formula & system & method & remark & result \\
\hline
dissociation of adsorbed HCOOH to adsorbed HCO and OH on the Rh(111) surface with CH$_2$CHCH$_2$ preadsorbed at a coverage of 3.0 nm⁻² & slab cell with a surface area of 1.01 nm² & RPBE//rev-vdW-DF2 & any barrier to entering the layer is left out & energy of the transition state relative to the gas-phase reactant 1.05 eV \\
the reaction C2H2* → CHC* + H* on Mo(110) precovered with 10.7 O per nm² & 1.12 nm² cell & r²SCAN+rVV10//rev-vdW-DF2 & the same calculation in rev-vdW-DF2 missed its lab check on clean surfaces' barriers; the layer has a lower arrangement that the search missed; the layer rearranges into a higher form than its reference, and a lower one may exist; any barrier to entering the layer is left out & energy of the transition state relative to the gas-phase reactant -2.17 eV \\
the reaction Ir(CH2CHCHCH2)(Cp)* → Ir(cyclo[CCHCHCHCH])(CH2CHCHCH2)* + H* on Ir(111) & - & RPBE//rev-vdW-DF2 & - & energy of the transition state relative to the gas-phase reactant 0.97 eV \\
the reaction Ru(acac)2(CO)2* → Ru(acac)(CO)2* + acac* on Ru(10-15) & acac: acetylacetonate & RPBE//rev-vdW-DF2 & DFT didn't follow the whole path & energy of the transition state relative to the gas-phase reactant 0.25 eV \\
the reaction SiCl2I2* → SiCl2I* + I* on Si-terminated tetragonal MoSi2(112) & - & optB88-vdW//rev-vdW-DF2 & the same calculation in rev-vdW-DF2 missed its lab check & energy of the transition state relative to the gas-phase reactant -0.95 eV \\
reaction Cu(acac)2* → Cu(CH3C(O)CHC(CH2)O)(acac)* + H* on Al-terminated θ-CuAl2(001) precovered with 2.7 C2H5 per nm² & 1.83 nm² cell, acac: acetylacetonate & r²SCAN+rVV10//rev-vdW-DF2 & the same calculation in rev-vdW-DF2 missed its lab check on clean surfaces' barriers; the surface itself rearranges & energy of the transition state relative to the gas-phase reactant -3.80 eV; energy of the transition state less that on the clean surface, both relative to the gas -0.44 eV \\
reaction HCl* → Cl* + H* on Si-terminated C54-TiSi2(111) precovered with 10.3 Cl per nm² & slab cell with a surface area of 1.36 nm² & RPBE//rev-vdW-DF2 & the layer has a lower arrangement that the search missed; the surface itself rearranges; counts from the reactant's rearranged layer; may include a further rebuilding of the surface; the saddle is mainly another motion than the bond's breaking & energy of the transition state relative to the gas-phase reactant 1.23 eV; energy of the transition state less that on the clean surface, both relative to the gas 0.98 eV \\